DFT results

Q: What does transition-state theory on HSE06-D3(BJ)//r2SCAN+rVV10 give for the reaction Si-H* + HfCl4 → Si-HfCl3* + HCl on (110)-oriented silicon terminated with one hydrogen per topmost surface atom (1.25 nm² supercell, gas pressure 10 Pa) (remark: r2SCAN+rVV10 missed its lab check on sticking probabilities; with estimated vibrations)?
A: The log10 of the net rate per site in s⁻¹, ignoring competing reactions (150 °C) is -18.6, the log10 of the net rate per site in s⁻¹, ignoring competing reactions (250 °C) is -15.1, the log10 of the net rate per site in s⁻¹, ignoring competing reactions (350 °C) is -12.7 and the log10 of the net rate per site in s⁻¹, ignoring competing reactions (450 °C) is -10.9.

Task: estimate the transition-state theory on rev-vdW-DF2//r2SCAN+rVV10 result for the reaction C3H7O* → C3H6O + H* at a full inhibitor layer of isopropanol (bound by iPrOH → C3H7O* + ½ H2; 3.4 per nm²) on bare Cu(111) (1.48 nm² cell) (remark: r2SCAN+rVV10 missed its lab check on layers' densities and losses).
Answer: log10 of the net rate per site in s⁻¹, ignoring competing reactions (150 °C) 2.4, log10 of the net rate per site in s⁻¹, ignoring competing reactions (250 °C) 4.5, log10 of the net rate per site in s⁻¹, ignoring competing reactions (350 °C) 6.0 and log10 of the net rate per site in s⁻¹, ignoring competing reactions (450 °C) 7.1